Benchmark for Ag2NiInF7 (Imma)

### Net moment
| source | value | notes |
|---|---|---|
| r2SCAN+U | 0 μB/atom | calculated |
| r2SCAN | 0 μB/atom | calculated |
| PBE+U | 0 μB/atom | calculated |
| measured | 0.00255 μB | saturation moment per atom, spontaneous moment, extrapolated to 0 K, magnetisation |